DFT results

CIn6V10 in P-31m; r²SCAN (remark: the magnetic order is undecided); magnetic moment: 0.08 μB/atom
PtGe2 in Pnnm; LDA; shear modulus: 61 GPa; Young's modulus: 160 GPa
Y2S3 in R-3c; HSE06; calculated least direct gap: 3.70 eV [experiment: Y2S3 (monoclinic, P21/m): band gap 2.58 eV]
GeSe2 (germanium diselenide) in I-42d, carriers: holes; HSE06; hole mass in HSE06, in the lightest direction: 0.50 mₑ; hole mass in HSE06, in the heaviest direction: 1.01 mₑ; assured density-of-states mass of the holes in HSE06: 0.72 mₑ; complexity factor of the holes in HSE06: 0.9; assured complexity factor of the holes in HSE06: 0.9; least vertical distance from the holes' band to the next, near its edge, in HSE06: 0.29 eV